Compound & Space group & expt. & Method & Longitudinal sound velocity [km s⁻¹] & Shear-wave speed [km s⁻¹] & θ_D [K] \\
\hline
Mo2BC & Cmcm & Debye temperature 529 K (orthorhombic, calorimetric, counted per Mo atom only) & SCAN & 8.30 & 4.73 & 718 \\
face-centered cubic Pd & - & longitudinal speed of sound 4540 m/s, or 4.54 km/s (fcc, 293 K), transverse speed of sound 1900 m/s (fcc), Debye temperature 275 K (fcc, 298 K, calorimetric) & RPBE & 4.26 & 1.94 & 256 \\